DFT results

compound  system  functional  remark  calculated mean energy of the majority-spin Bi p level in the gap (above the valence band edge) [eV]  calculated bottom of the majority-spin Bi p level in the gap (above the valence band edge) [eV]  calculated top of the majority-spin Bi p level in the gap (above the valence band edge) [eV]  occupancy f of the majority-spin gap level with Bi p character [%]  share on Bi of the majority-spin Bi p level in the gap [%]
Bi-substituted 4H-SiC (P63mc, 6.25% of C atoms replaced, dopant density 3.0×10²¹ cm⁻³)  periodic array of neutral dopants, site beside 4 Si (hexagonal), at the undoped r2SCAN lattice, site symmetry 3m, no spin-orbit coupling  TASK on r2SCAN geometries  not checked against measurements; another form is close in energy, and other methods may prefer it; the valence band edge is ill-defined  0.24  -0.040  0.54  100  34
4H-SiC (P63mc) with Bi on 2.78% of the C sites (1.3×10²¹ cm⁻³)  periodic array of neutral dopants, site beside 4 Si (hexagonal), at the undoped r2SCAN lattice, site symmetry 3m, no spin-orbit coupling  TASK on r2SCAN geometries  not checked against measurements; another form is close in energy, and other methods may prefer it; the valence band edge is ill-defined  0.31  -0.39  0.99  100  30